Computed values

phonons alone in PBEsol, with the spins held in order, at 300 K run on Ni6H in P-31m finished: resistivity due to electron-phonon scattering at room temperature = 5.06 uOhm cm, phonon-limited electron mean free path at room temperature = 29.6 nm